Q: What does SevenNet-0 (machine-learned potential) give for PdAg [P-6m2] (remark: without LO-TO splitting)?
A: The top zone-centre optical mode is 185 cm^-1.

Task: estimate the DFT-r2SCAN result for Ta2NbCo6Ga3 [Immm].
Answer: average nearest-neighbor distance around Nb (CN = 8) 2.567 angstrom

Task: estimate the SevenNet-0 (machine-learned potential) result for NiCuSn4 [P4/mmm].
Answer: Voigt–Reuss–Hill shear modulus 13.48 GPa, Young's modulus (Voigt–Reuss–Hill average) 37.73 GPa, stiffness matrix element C11 82.55 GPa, stiffness matrix element C12 59.12 GPa, stiffness matrix element C13 48.93 GPa and stiffness matrix element C33 85.82 GPa

Task: estimate the DFT-PBEsol result for AgScS2 [I-42d].
Answer: stiffness matrix element C33 80.23 GPa, stiffness matrix element C44 11.10 GPa, largest normal-mode wavenumber at the simulation cell's Brillouin-zone center 352.1 cm^-1, Hill-averaged Poisson ratio 0.435, polycrystalline P-wave velocity 4.423 km s⁻¹ and transverse sound velocity vt of the polycrystalline aggregate 1.497 km s⁻¹

Task: estimate the DFT-HSE06 result for Na2YBiO4 [P2/m].
Answer: frequency of the lowest Γ-point optical mode (negative values denote imaginary frequencies) -39.78 cm^-1

Q: What does DFT-r2SCAN give for chalcopyrite silver gallium selenide?
A: The crystal density is 5.600 g cm⁻³, the average nearest-neighbor distance is 2.480 angstrom, the cell parameter a is 6.011 angstrom, the length of lattice vector c is 11.02 angstrom and the average nearest-neighbor distance around Ag (CN = 4) is 2.650 angstrom.
Measurements on it find a density of 5.84 g/cm³ (chalcopyrite, X-ray) and a = 5.98, c = 10.88 Å (chalcopyrite, 298 K).

Task: estimate the HISS result for Hf3InN [Pm-3m] (remark: without LO-TO splitting).
Answer: top zone-centre optical mode 445 cm^-1

Q: What does DFT-PBEsol give for D022 tantalum trialuminide [I4/mmm] (remark: doubtful)?
A: The ρab (phonon-limited, 300 K) is 24.63 μΩ·cm, the c-axis ρe-ph at 300 K is 23.81 μΩ·cm, the λe-ph is 0.133 and the mean free path le of conduction electrons at 300 K is 29.51 nm.
When it is measured, the resistivity is 141.9 μΩ cm.

Task: estimate the HSE06+D3(BJ) result for I8BrCl3 [P1] (remark: doubtful).
Answer: electron effective mass m* 1.32 mₑ

Q: What does DFT-r2SCAN give for Mg2TeO5 [Cmcm]?
A: The crystal density is 4.368 g cm⁻³, the average nearest-neighbor distance is 1.927 angstrom, the cell parameter a is 3.876 angstrom, the lattice constant b is 10.16 angstrom, the length of lattice vector c is 9.892 angstrom and the mean bond length between the Te site and its 6 nearest neighbours is 1.929 angstrom.

Q: What does PBEsol+D3(BJ) give for ZnHgTe2 [Pmn21] (at 1 GPa)?
A: The mean atomic volume is 29 Å³/atom.

Task: estimate the DFT-r2SCAN result for Ba6SnPb2Ge3 [C2].
Answer: calculated band-gap energy 0.0 eV

Task: estimate the SevenNet-l3i5 (machine-learned potential) result for Pd4Pt4Ag [I4/mmm].
Answer: Voigt–Reuss–Hill shear modulus 51.83 GPa, Young's modulus (Voigt–Reuss–Hill average) 143.0 GPa, stiffness matrix element C11 272.0 GPa, stiffness matrix element C12 137.0 GPa, stiffness matrix element C13 181.2 GPa and stiffness matrix element C33 231.7 GPa

Q: What does EAM (force field) give for MgZrFe4 [F-43m] (remark: without LO-TO splitting)?
A: The top zone-centre optical mode is 376 cm^-1.

Task: estimate the rVV10 result for 1T-vanadium diselenide (+3% shear strain between [1-100] and [11-20]) (remark: without LO-TO splitting).
Answer: top zone-centre optical mode 308 cm^-1

Task: estimate the DFT-PBEsol result for Ga3BNAs3 [Pmm2].
Answer: mean atomic volume 17 Å³/atom

Q: What does BLYP give for beta-molybdenum disilicide [P6222] (+2.4% biaxial strain in the (10-10) plane, other dimensions held) (remark: doubtful: the gap is so narrow that the bands may be crossed or inverted)?
A: The calculated direct band gap is 0.510 eV.

Task: estimate the PET-OMAD-S (machine-learned potential) result for Rb2P3N3 [Fmmm].
Answer: largest normal-mode wavenumber at the simulation cell's Brillouin-zone center 1373 cm^-1

Q: What does optB86b-vdW give for Hf2Sn3S4Se6 [P3m1]?
A: The mean atomic volume is 25 Å³/atom.

Q: What does sX-LDA give for Ba2SrCaS4 [P2/m]?
A: The calculated band-gap energy is 2.5 eV.

Task: estimate the HSEsol result for TlSbTeO6 [P312].
Answer: calculated direct band gap 3.139 eV

Q: What does DFT-r2SCAN give for dipotassium sodium hexafluoroaluminate (K2NaAlF6) [Fm-3m]?
A: The electron effective mass m* is 0.53 mₑ.

Task: estimate the MACE-MPA-0 (machine-learned potential) result for LaInN [P4/nmm].
Answer: bulk modulus B 35 GPa

Task: estimate the DFT-r2SCAN result for Mg2Zn2Se3Te [C2].
Answer: transverse sound velocity vt of the polycrystalline aggregate 2.210 km s⁻¹ and Debye temperature from elastic constants 248.7 K

Q: What does r2SCAN+D3(BJ) give for MgHg3S4 [P3m1] (+4.5% shear strain between [1-100] and [0001])?
A: The energy relative to the unstrained structure is 1.993 meV/atom and the stress in shear is 0.573 GPa.

Task: estimate the DFT-HSE06 result for In2Al5As4Bi3 [R3m] (-0.8% uniaxial strain along [1-100]).
Answer: calculated band-gap energy 0.0 eV

Q: What does MS-B86bl give for Hg2Zn2SeS3 [C2] (remark: doubtful: it includes the strain energy of another functional's geometry)?
A: The ΔEf is -0.4 eV/atom.

Q: What does BLYP give for Sc6IrRuPt4 [C2/m] (remark: doubtful: it includes the strain energy of another functional's geometry)?
A: The formation energy referenced to the P-3m1 phases of Sc3RuPt2 and Sc3IrPt2 is -1.913 meV/atom.

Task: estimate the DFT (LDA) result for Ca2PbSb2 [Immm].
Answer: bulk modulus B 47 GPa

Q: What does BEEF-vdW give for RbCd4P2As [R-3m] (remark: without LO-TO splitting)?
A: The top zone-centre optical mode is 252 cm^-1.

Q: What does DFT-r2SCAN give for Pt4Pd6LiCu [I4/mmm]?
A: The cell parameter a is 3.919 angstrom, the length of lattice vector c is 22.51 angstrom, the crystal density is 14.31 g cm⁻³ and the average nearest-neighbor distance is 2.676 angstrom.

Q: What does MS1 give for Ag4CuIn [P3m1]?
A: The calculated band-gap energy is 0.0 eV.